Computed values

Ir1 Pd3 (No. 221) by LDA (remark: doubtful) -> average Fermi velocity 3.351 10⁵ m/s
Ca1 In2 Sb1 (No. 123) by PBEsol (remark: doubtful) -> average Fermi velocity 7.585 10⁵ m/s
NiAs-type ScTe (P63/mmc) by HSE12s (remark: doubtful) -> average Fermi velocity 4.889 10⁵ m/s
ScBi (Pm-3m) by rMS-RPBEl (remark: doubtful) -> average Fermi velocity 3.174 10⁵ m/s
C2 Pb1 Si1 (No. 25), same cell size and shape as SnSiC2 by LDA (remark: doubtful) -> average Fermi velocity 6.918 10⁵ m/s
NiAs-type ZrTe (P63/mmc) by MS2 (remark: doubtful) -> average Fermi velocity 3.222 10⁵ m/s
CoNi3 (P-6m2) by N12 -> average Fermi velocity 2.296 10⁵ m/s, spin polarization near E_F -79.30 %, largest local spin magnetic moment μ_spin 1.624 Bohr magnetons; vs expt.: CoNi3 (Fm-3m): ordered moment 1.9 μB (for Co, neutron diffraction)
ZnBi2 (P-3m1), +1.8% shear strain between [1-100] and [0001] by TPSS -> average Fermi velocity 6.977 10⁵ m/s
In1 Sb1 (No. 194), external pressure of 1 GPa by r2SCAN (remark: doubtful) -> average Fermi velocity 8.970 10⁵ m/s
Nb2C (P-3m1) by MS1 (remark: doubtful) -> average Fermi velocity 3.087 10⁵ m/s
Ga2 S1 Te1 (No. 123), external pressure of 3 GPa by LDA -> average Fermi velocity 9.033 10⁵ m/s
Cu3 Pt1 (No. 221) by PBEsol (remark: doubtful) -> average Fermi velocity 5.078 10⁵ m/s
Ag2NiAu (P4/mmm), at 6 GPa by LDA -> average Fermi velocity 5.151 10⁵ m/s
Al1 Pt1 Rh1 Ru1 (No. 216) by HSEsol -> average Fermi velocity 2.747 10⁵ m/s
Hf1 N1 (No. 194), uniaxially strained by -2.25% along [0001] by LDA (remark: doubtful) -> average Fermi velocity 5.027 10⁵ m/s
Bi1 In2 (No. 225) by SCAN (remark: doubtful) -> average Fermi velocity 5.691 10⁵ m/s
Ag2 Cu1 In1 (No. 156) by LDA -> average Fermi velocity 10.62 10⁵ m/s
IrAg2Ni (I4/mmm) by r2SCAN -> average Fermi velocity 2.332 10⁵ m/s, spin polarization near E_F -69.98 %, largest local spin magnetic moment μ_spin 0.796 Bohr magnetons
B2 IrAl (Pm-3m), -0.75% biaxial strain in the (111) plane by optB88-vdW (remark: doubtful) -> average Fermi velocity 3.786 10⁵ m/s
PdAgGa2 (P4/mmm) by PBEsol (remark: doubtful) -> average Fermi velocity 8.676 10⁵ m/s
Al1 Cu1 Rh2 (No. 10) by r2SCAN (remark: doubtful) -> average Fermi velocity 4.357 10⁵ m/s
B19 VPt, uniaxially strained by +1.2% along [100] by r2SCAN -> average Fermi velocity 3.226 10⁵ m/s, E_strain 2.360 meV per atom, uniaxial tensile stress (negative in compression) 4.247 GPa
Ag1 Cu1 (No. 123), uniaxially strained by +1% along [100] by r2SCAN (remark: doubtful) -> average Fermi velocity 12.46 10⁵ m/s
L12 VRh3, -1.6% (001) biaxial strain by LDA -> average Fermi velocity 4.810 10⁵ m/s
MgCa (Pm-3m) by HSE12+SOC (remark: doubtful) -> average Fermi velocity 7.696 10⁵ m/s, isotropic Poisson ratio (VRH) 0.253
Ag1 Co1 Cu1 W1 (No. 216) by WC -> average Fermi velocity 2.200 10⁵ m/s, spin polarization near E_F -45.16 %
Al (No. 191) by LDA (remark: doubtful) -> average Fermi velocity 13.82 10⁵ m/s
TiMoRu2 (P4/mmm), -0.8% biaxial strain in the (100) plane by TPSS -> average Fermi velocity 4.268 10⁵ m/s
As1 Pd1 Sr1 (No. 187) by r2SCAN -> average Fermi velocity 6.093 10⁵ m/s, shear modulus (VRH average) 32.99 GPa, aggregate Young's modulus Y (VRH) 85.75 GPa, C11 146.1 GPa, C12 77.27 GPa, C13 36.06 GPa
Mg1 Rh1 Sc2 (No. 123), same cell size and shape as MgSc2Co by LDA (remark: doubtful) -> average Fermi velocity 2.882 10⁵ m/s
B2 MnPd (Pm-3m), -3% biaxial strain in the (111) plane, other dimensions held by PBEsol (remark: not the ground state; doubtful) -> average Fermi velocity 4.681 10⁵ m/s
Mo1 W1 (No. 227) by LDA (remark: doubtful) -> average Fermi velocity 4.883 10⁵ m/s